Computed values

Q: What does PBEsol give for the band of the bend of OH bonded to Si (mixed with the Si-O stretch of OH bonded to Si; motion of the slab's own bonds; one mode per cell) at the reacting site before the step O-SiMe3* + SiH2Cl2 → O-SiH2Cl* + SiMe3Cl (earlier: SiMe3(NMe2) binds at O-H and loses NMe2 as HNMe2) on hydroxylated α-cristobalite SiO2(101) (single silanols, 4.9 OH/nm²) (1.6 nm² surface cell) (remark: such values missed their lab check in r2SCAN+rVV10)?
A: The band position (harmonic approximation) is 988 cm⁻¹.

Q: What does PBEsol give for the band of the O-H stretch of OH bonded to two Hf (one mode per cell) at the reacting site before the step O-MoF5* + H2O → O-MoF4(OH)* + HF (earlier: MoF6 binds at O-H and loses F as HF) on hydroxyl-terminated monoclinic HfO2(-111) with 2.3 terminal and 2.3 bridged OH per nm² (1.3 nm² surface cell) (remark: such values missed their lab check in r2SCAN+rVV10; other bonds also changed, which the equation doesn't show)?
A: The band position (harmonic approximation) is 3728 cm⁻¹.

Task: estimate the PBEsol result for the band of the C-O stretch of CO bonded to Ru (the higher in wavenumber of 2 such; one mode per cell) at the reacting site after the step Ru(dmbd)(CO)3 → Ru(dmbd)(CO)2* + CO (dmbd = 2,3-dimethylbutadiene) on hydroxylated α-Al2O3(0001) with a bridging OH density of 15.3 nm⁻² (1.4 nm² surface cell) (remark: such values missed their lab check in r2SCAN+rVV10; the product may have lower forms).
Answer: band position (harmonic approximation) 1998 cm⁻¹